amorphous Al2O3 with 7.2 OH per nm², C atom (in C11H24N3Zr; bonded to 3 H and N; one of 6 alike) of reacted ZrCp(NMe2)3 (turned into C11H24N3Zr (with H from the slab, on O)), coverage 0.45 per nm² | PBEsol ΔSCF on r²SCAN+rVV10 geometries (remark: its lab check passed, but had no case like this; one small patch, and a learned potential made the glass; the surface is metastable, as it has a lower form; other products may be lower) | core-level C 1s binding energy (from the vacuum level of the adsorbate-free surface, calibrated to one measured line): 290.73 eV
clean Ir(111), C atom (in C7H9Ru; bonded to 3 C and Ru) of the adsorbed product of the step Ru(EtCp)2 → Ru(EtCp)* + EtCp*, coverage 0.98 × 10¹⁴ cm⁻² | r²SCAN ΔSCF on r²SCAN+rVV10 geometries (remark: its lab check passed, but had no case like this; the product may have lower forms) | core-level C 1s binding energy (from the Fermi level, calibrated to one measured line): 284.47 eV
hydroxylated m-HfO2(-111) with 2.3 terminal OH, 2.3 bridging OH and 2.3 H2O per nm², C atom (in C9H21O3Ti; bonded to 3 H and C; one of 6 alike) of the adsorbed product of the step O-H* + Ti(OiPr)4 → O-Ti(OiPr)3* + iPrOH, coverage 0.76 × 10¹⁴ cm⁻² | r²SCAN ΔSCF on r²SCAN+rVV10 geometries (remark: its lab check passed, but had no case like this; the product may have lower forms) | core-level C 1s binding energy (from the vacuum level of the adsorbate-free surface, calibrated to one measured line): 289.61 eV
clean Ta(110), C atom (in C6H18N3Si; bonded to 3 H and N; 3.9 Å above the adsorbate-free surface's top heavy atom) of reacted SiH(NMe2)3 (split into C6H18N3Si (on Ta) and H (on Ta)), coverage 0.81 × 10¹⁴ cm⁻² | r²SCAN ΔSCF on r²SCAN+rVV10 geometries (remark: its lab check passed, but had no case like this; other products may be lower) | core-level C 1s binding energy (from the Fermi level, calibrated to one measured line): 285.69 eV
clean β-Si3N4(10-10) slab, C atom (in C2H3O2; bonded to 3 H and C) of reacted acetic acid (split into C2H3O2 (on Si) and H (on N)), coverage 0.76 × 10¹⁴ cm⁻² | HSE06 ΔSCF on r²SCAN+rVV10 geometries (remark: its lab check passed, but had no case like this; other products may be lower; less sure, as electrons probably drifted into a level that the hole pulls down) | core-level C 1s binding energy (from the vacuum level of the adsorbate-free surface, calibrated to one measured line): 292.73 eV
bare α-quartz SiO2(0001), closed by siloxane bridges, C atom (in C9H24HfN3; bonded to 3 H and N; one of 3 alike) of the adsorbed product of the step Hf(NEtMe)4 → Hf(NEtMe)3* + NEtMe*, coverage 0.70 × 10¹⁴ cm⁻² | r²SCAN ΔSCF on r²SCAN+rVV10 geometries (remark: its lab check passed, but had no case like this; the product may have lower forms) | core-level C 1s binding energy (from the vacuum level of the adsorbate-free surface, calibrated to one measured line): 291.09 eV
bare Ni(111), C atom (in C2H5; bonded to 2 H and C, and to 3 Ni of the surface) of the adsorbed product of the step ZnEt2 → ZnEt* + Et*, coverage 1.20 per nm² | RPBE ΔSCF on r²SCAN+rVV10 geometries (remark: its lab check passed, but had no case like this; the product may have lower forms) | core-level C 1s binding energy (from the Fermi level, calibrated to one measured line): 284.09 eV
clean Ge(100)-p(2×2) with buckled dimers, C atom (in C5H5Mg; bonded to H, 2 C and Mg; one of 5 alike) of the adsorbed product of the step MgCp2 → Mg(C5H5)* + C5H5*, coverage 0.78 × 10¹⁴ cm⁻² | HSE06 ΔSCF on r²SCAN+rVV10 geometries (remark: its lab check passed, but had no case like this; the product may have lower forms) | core-level C 1s binding energy (from the vacuum level of the adsorbate-free surface, calibrated to one measured line): 288.99 eV
TiO2(001) (anatase, hydroxylated, terminal OH at 4.7 nm⁻²), C atom (in C8H20N2Ti; bonded to 2 H, N and C; one of 4 alike) of the adsorbed product of the step O-H* + O-Ti(NEt2)3* → (O)2Ti(NEt2)2* + HNEt2 (earlier: Ti(NEt2)4 binds at O-H and loses NEt2 as HNEt2), coverage 0.78 × 10¹⁴ cm⁻² | PBEsol ΔSCF on r²SCAN+rVV10 geometries (remark: its lab check passed, but had no case like this; the real surface's full reconstruction is left out; the product may have lower forms) | core-level C 1s binding energy (from the vacuum level of the adsorbate-free surface, calibrated to one measured line): 291.01 eV
bare W(110), C atom (bonded to H, 2 C and Pt, and to W of the surface) of intact adsorbed Pt(MeCp)Me3, coverage 0.88 per nm² | PBEsol ΔSCF on r²SCAN+rVV10 geometries (remark: its lab check passed, but had no case like this; partly dissociated, with a bond stretched by over 18%; at best metastable, as a reacted form is lower) | core-level C 1s binding energy (from the Fermi level, calibrated to one measured line): 284.32 eV
OH-terminated m-ZrO2(-111) (4.5 bridging OH nm⁻²), C atom (in C10H10ClHf; bonded to H, 2 C and Hf; one of 10 alike) of reacted HfCp2Cl2 (split into C10H10ClHf (on O) and Cl (on Zr)), coverage 0.75 × 10¹⁴ cm⁻² | PBEsol ΔSCF on r²SCAN+rVV10 geometries (remark: its lab check passed, but had no case like this; other products may be lower) | core-level C 1s binding energy (from the vacuum level of the adsorbate-free surface, calibrated to one measured line): 289.98 eV
pristine C54 TiSi2(001), C atom (bonded to N and 3 C; one of 2 alike) of intact adsorbed SiH2(NHtBu)2, coverage 0.64 × 10¹⁴ cm⁻² | RPBE ΔSCF on r²SCAN+rVV10 geometries (remark: its lab check passed, but had no case like this; the thin slab distorts; the surface is metastable, as it has a lower form; at best metastable, as a reacted form is lower; the hole is probably overscreened in this small cell) | core-level C 1s binding energy (from the Fermi level, calibrated to one measured line): 286.85 eV